Simulation summary

When Rh4MnNiSe12 in P-1, No. 2 is calculated with MACE-MPA-0 (machine-learned potential), the bulk modulus is 79 GPa.

We ran PET-OMat-S (machine-learned potential) on FeGe2 in P42/mnm, No. 136 and found that its bulk modulus is 119 GPa.

When GdNiPd3In in R3m, No. 160 is calculated with SevenNet-0 (machine-learned potential), the bulk modulus is 126 GPa.

When W4C3Si in P63/mmc, No. 194 is calculated with DFT (PBEsol), the bulk modulus is 284 GPa.

We ran PET-OMat-S (machine-learned potential) on MgMnIn4Se3S5 in Cm, No. 8 and found that its bulk modulus is 57 GPa.

When Sc2Pt11AuIn2 in I4/mmm is calculated with PET-OMAD-S (machine-learned potential), the bulk modulus is 186 GPa.

We ran PET-OMat-S (machine-learned potential) on Pt5Cu3 in R-3m, No. 166 and found that its bulk modulus is 218 GPa.

When Ga13N2 in R-3m is calculated with PET-OMat-S (machine-learned potential), the bulk modulus is 54 GPa.

When MnCo2Pd3Ni9 in Cm, No. 8 is calculated with PET-OMat-S (machine-learned potential), the bulk modulus is 184 GPa.

We ran DFT (PBEsol) on Mg6PtGa2 in P-62m, No. 189 and found that its bulk modulus is 53 GPa.

When K2PdH6 in Fm-3m, No. 225 is calculated with r2SCAN meta-GGA, the bulk modulus is 17 GPa.

We ran PET-OMat-S (machine-learned potential) on Ru5Ir6Co in Immm, No. 71 and found that its bulk modulus is 299 GPa.

We ran PET-OMat-S (machine-learned potential) on Pu2TaRh9 in P-3m1, No. 164 and found that its bulk modulus is 231 GPa.

We ran SevenNet-l3i5+D3(BJ) (machine-learned potential) on SrSiAs2O8 in C2/m, No. 12 and found that its bulk modulus is 74 GPa.

We ran PBEsol+D3 on Mg4SeSTe2 in I-4, No. 82 and found that its bulk modulus is 45 GPa.

When HfTiGe in P-62m is calculated with DFT (PBEsol), the bulk modulus is 147 GPa.